Calculated properties

Ni$_{6}$BSn$_{2}$ (space group Fm$\bar{3}$m), neutral Ni-site vacancy, supercell size: 36 atoms, reference: pure elements by PBEsol → defect formation energy 0.96 eV